First-principles data

Crystal & System & Functional & Remark & Quadrupole coupling C_Q of ¹⁷O [MHz] & Field-gradient asymmetry η \\
\hline
amorphous In-Ga-Zn oxide (In:Ga:Zn = 2:1:1) & O atom (bonded to 2 In and 1 Ga at 1.87 to 2.13 Å), defect-free, quenched sample 1 & r2SCAN meta-GGA & such values missed their lab check; a learned potential made the glass & 2.21 & 0.83 \\